[WC] Cd2Ge2P3As (C2): hole mass (harmonic mean over directions) = 0.093 m_e
[PBEsol] Sc₄Au₃Ge (#166): density of states within about 0.4 eV of the Fermi level = 0.834 states/eV per atom
[HSE06+D3] HfZrS3Se (C2/m): volume = 23.8 Å³/atom
[PBEsol] CrRu₃(0001) surface (#194), t_film = 4.2 Å: surface energy = 2.71 J/m2
[r2SCAN] TaSn3S8 (P-3m1), Se substituting for S (site 4 of 4), 1 in 24 (remark: doubtful: it includes the strain energy of another functional's geometry): substitution energy = 0.24 eV
[HSE06] Ag₃TaSe₂Te₂ (#35), neutral Vac_Ta center, periodic cell with 32 atoms (remark: doubtful: the moment doesn't fit the electron count, so bands are partly filled on this k-mesh): calculated widest gap near the Fermi level = 1.152 eV, calculated gap between filled and empty levels = 0.000 eV, net spin moment of the cell = 1.76 μB, largest spin moment on one atom = 0.441 μB
[PBEsol] HfTi₂ZrO (#123): volume = 15.8 Å³/atom
[r2SCAN] CuIn₂Se₃Cl (#1), neutral Vac_Cl center, periodic cell with 35 atoms: net spin moment of the cell = 0.975 μB, largest spin moment on one atom = 0.184 μB
[WC] Cs₄RhO₄(100) surface (#87), t_film = 12.9 Å (remark: not the ground state): electron affinity = 0.78 eV
[r2SCAN] Hf2N2Se (Immm), (010) surface, 12.3 Å film: calculated smallest direct gap = 2.715 eV
[LDA] tin ditelluride (SnTe₂) (#205) (remark: doubtful: the average over energy may be far from the value at the Fermi level itself, and can even change the other way): density of states within about 0.4 eV of the Fermi level = 0.462 states/eV per atom
[r2SCAN] In₄GaTe₅(100) surface (#71), t_film = 8.6 Å: work function = 4.53 eV
[LDA] CaLaAgTe₃(001) surface (#11), t_film = 9.5 Å: electron affinity = 4.49 eV
[r2SCAN] Sc₃FeSi₃ (#12), Ti_Sc center (10-fold site), 1 in every 18 substituted: lattice constant a = 9.829 Å, lattice constant b = 3.950 Å, lattice constant c = 12.73 Å, mean distance from the doped site to its 10 nearest neighbours = 2.787 Å, change in volume per atom = -0.854 %
[r2SCAN] Pd₂AuSn (#123), Ga_Sn center, 1 in every 8 substituted: lattice constant a = 4.154 Å, lattice constant c = 3.856 Å, mean distance from the doped site to its 12 nearest neighbours = 2.824 Å, change in volume per atom = -1.117 %
[MACE-MPA-0 (machine-learned potential)] Ni3GeSe4 (I-42m), neutral Ni vacancy (site 2 of 2), 32-atom cell, from the pure elements: formation energy = 0.12 eV